Simulation summary

Within DD-PBE0 on HSE06 geometries, a vacancy of Hf next to interstitial H in HfSiO4 in I41/amd (charge 0, spin 1/2, about C1 symmetry, nucleus: Si with 4 O at 1.60 to 1.70 Å, 1.7 Å from the atom with the most spin) (remark: this charge is never the stable one; the isotropic part lacks core polarization) is found to have a ²⁹Si isotropic hf coupling (A_xx + A_yy + A_zz)/3 of 32.6 MHz and an anisotropic ²⁹Si hyperfine constant b (A∥ = a + 2b) of -0.99 MHz.

Within DD-PBE0 on HSE06 geometries, interstitial Fe in diamond cubic Si in Fd-3m (charge +1, spin 3/2, about C3v symmetry, nucleus: Si with 4 Si at 2.35 to 2.39 Å and 1 Fe at 2.78 Å, 2.78 Å from the atom with the most spin, mean of 3 alike) (remark: the isotropic part lacks core polarization) is found to have a ²⁹Si isotropic hf coupling (A_xx + A_yy + A_zz)/3 of -4.79 MHz and an anisotropic ²⁹Si hyperfine constant b (A∥ = a + 2b) of 0.78 MHz.

Within r2SCAN on HSE06 geometries, Mg on Si's site next to a vacancy of N in β-Si3N4 in P63/m (charge 0, spin 1/2, on the N site with 3 Si at a mean 1.73 Å, about Cs symmetry, nucleus: Si with 3 N at 1.69 Å, with the most spin) (remark: this charge is never the stable one; the isotropic part lacks core polarization) is found to have a ²⁹Si isotropic hf coupling (A_xx + A_yy + A_zz)/3 of -169 MHz and an anisotropic ²⁹Si hyperfine constant b (A∥ = a + 2b) of -20.6 MHz.

B on C's site in 4H-SiC in P63mc (4H polytype, charge 0, spin 1/2, on the quasi-cubic site of C, about C1 symmetry, nucleus: Si with 3 C at 1.87 to 1.90 Å and 1 B at 1.99 Å, 1.99 Å from the atom with the most spin) was studied in r2SCAN on HSE06 geometries (remark: the isotropic part lacks core polarization), where its ²⁹Si isotropic hf coupling (A_xx + A_yy + A_zz)/3 equals -24.5 MHz and its anisotropic ²⁹Si hyperfine constant b (A∥ = a + 2b) equals -16.9 MHz.

Within DD-PBE0 on HSE06 geometries, F on O's site next to P on Si's site in alpha-quartz SiO2 in P3221 (charge +1, spin 1/2, about C1 symmetry, nucleus: Si with 4 O at 1.59 to 1.68 Å, 2.97 Å from the atom with the most spin, mean of 2 alike) (remark: this charge is never the stable one; the isotropic part lacks core polarization) is found to have a ²⁹Si isotropic hf coupling (A_xx + A_yy + A_zz)/3 of 3.41 MHz and an anisotropic ²⁹Si hyperfine constant b (A∥ = a + 2b) of 0.32 MHz.

Within HSE06 hybrid DFT, the V_N-H_i complex in sinoite (disilicon dinitride oxide) (charge -1, spin 1/2, about C1 symmetry, nucleus: Si with 1 H at 1.54 Å, 1 O at 1.66 Å and 2 N at 1.78 to 1.81 Å, with the most spin) (remark: this charge is never the stable one; the isotropic part lacks core polarization) is found to have a ²⁹Si isotropic hf coupling (A_xx + A_yy + A_zz)/3 of -332 MHz and an anisotropic ²⁹Si hyperfine constant b (A∥ = a + 2b) of -24.2 MHz.

Within HSE06 hybrid DFT, the V_Ge-F_i complex in zinc blende SiGe (an ordered alloy, charge -2, spin 1/2, about Cs symmetry, nucleus: Si with 4 Ge at 2.41 to 2.45 Å, 2.45 Å from the atom with the most spin, mean of 2 alike) (remark: the isotropic part lacks core polarization) is found to have a ²⁹Si isotropic hf coupling (A_xx + A_yy + A_zz)/3 of -44.3 MHz and an anisotropic ²⁹Si hyperfine constant b (A∥ = a + 2b) of -5.94 MHz.